formula & space group & functional & result \\
\hline
Hf₄IrPd & P4/mcc & DFT (r2SCAN) & real permittivity ε′ at 633 nm -4.6; dielectric loss factor ε″ at 633 nm wavelength 19 \\
CeZnPO & R3̄m & DFT (r2SCAN) & in-plane (ab) electron effective mass 2.5 m_e \\
Rb2TaI2Br4 & Fmmm & r2SCAN+rVV10 & m_e* 1.20 m_e \\
AgPu₄O₁₂ & P1̄ & r2SCAN+U & cell volume per atom 16.4 A^3/atom \\
Na₃Ca₃GaSb₄ & P6₃mc & r2SCAN+rVV10 & mean atoms-in-molecules (AIM) charge on Na 0.80 e; mean atoms-in-molecules (AIM) charge on Ca 1.41 e; mean atoms-in-molecules (AIM) charge on Ga 0.20 e; mean atoms-in-molecules (AIM) charge on Sb -1.71 e \\
YbRu₂P₂ & I4/mmm & DFT (r2SCAN) & bulk elastic modulus 144 GPa \\
Sr₂CuGa₃Sn₄ & P4̄m2 & DFT (r2SCAN) & mean atoms-in-molecules (AIM) charge on Sr 1.42 e; mean atoms-in-molecules (AIM) charge on Cu -0.37 e; mean atoms-in-molecules (AIM) charge on Ga -0.28 e; mean atoms-in-molecules (AIM) charge on Sn -0.41 e \\
InNbO₄ & C2/m & r2SCAN + spin-orbit coupling & r2SCAN+SOC band gap 3.99 eV \\